Na3Cd2SbS6 (space group C2/m); r²SCAN shifted to the HSE06 gap; refractive index (589 nm, nearly ⊥ ab plane) 2.54; refractive index along the b axis at 589 nm 2.67; index of refraction at 6° to the a-axis for a wavelength of 589 nm 2.71
Hg2CrF8 (space group C2/m); r²SCAN+U+rVV10 shifted to the HSE06 gap; refractive index at 589 nm at 28° to the c axis 1.73; refractive index along the b axis at 589 nm 1.80; index of refraction at 21° to the a-axis for a wavelength of 589 nm 1.84
Ca2GaGeP (space group P21/m); r²SCAN+rVV10 shifted to the HSE06 gap; refractive index along the b axis at 589 nm 3.49; RI (λ = 589 nm, ⊥ ab plane) 3.65; refractive index along the a axis at 589 nm 4.42
Na2Pb3Br8 (space group C2/m); r²SCAN shifted to the HSE06 gap with spin–orbit coupling; index of refraction at 32° to the a-axis for a wavelength of 589 nm 2.20; refractive index along the b axis at 589 nm 2.21; refractive index at 589 nm at 33° to the c axis 2.21